Calculated properties

r2SCAN meta-GGA gives the calcium cadmium arsenide Ca4CdAs [P4/mmm] an average DOS within approximately ±0.2 eV of the Fermi level of 0.411 states/eV per atom, a Drude plasma energy ħω_p averaged over directions of 2.708 eV, an intraband plasma frequency ω_p (E ∥ ab) of 3.159 eV, a Drude ħω_p (c-axis component) of 1.424 eV, a direction-averaged resistivity scaling figure of merit (ρ_0λ) of 32.74 10⁻¹⁶ Ω m² and a basal-plane ρλ of 24.89 10⁻¹⁶ Ω m².

r2SCAN meta-GGA gives intermetallic MgLaAg2 [R-3m] a minimum optical phonon frequency ω_min at the Γ point (imaginary modes negative) of 84.84 cm^-1.